Simulation summary

tetragonal Sc3CoNi2 intermetallic (P4/mmm)
functional: DFT (PBEsol)
softest optical mode frequency at q = 0 (negative if unstable): 102.1 cm^-1